Computed values

NaCdClBr2 (space group P21/m) was studied in PBEsol, where its bulk modulus K equals 16 GPa.
CsInRuH6 (space group P312) was studied in LDA, where its heat of formation equals -0.34 eV/atom.
Within PET-OMAD-S (machine-learned potential), ordered Cd0.6Mg0.4S (space group I-4m2) is found to have a heat of formation of -0.95 eV/atom.
NaCd2InBr6 (space group R3) was studied in PBEsol, where its hole conductivity effective mass (directional harmonic mean) equals 1.981 m_0, its G_VRH equals 6.71 GPa, its Young's modulus E in the Hill approximation equals 18.65 GPa, its stiffness matrix element C11 equals 39.87 GPa, its stiffness matrix element C12 equals 28.21 GPa and its stiffness matrix element C13 equals 22.16 GPa.
LiAlS2O8 (space group C2/m) was studied in PBEsol, where its softest optical mode frequency at q = 0 (negative if unstable) equals -45.91 cm^-1, its ⟨ε∞⟩ equals 2.599 and its directionally averaged long-wavelength refractive index equals 1.612.
Sr2PbS4 (space group P21/m) was studied in r²SCAN, where its hole conductivity effective mass (directional harmonic mean) equals 0.615 m_0.
Within HSE06, Cd6SeS3Te2 (space group C2) (shear strain of +2.4% between the [100] and [010] directions) is found to have a calculated minimum direct band gap of 1.383 eV, a ΔE vs. the undeformed cell of 1.187 meV per atom and a shear stress of 0.545 GPa.
Within PBEsol, Sn3AsO4F3 (space group R3) (same cell size and shape as Sn3PO4F3) (remark: without LO-TO splitting) is found to have a highest optical phonon frequency at Γ of 812 cm^-1.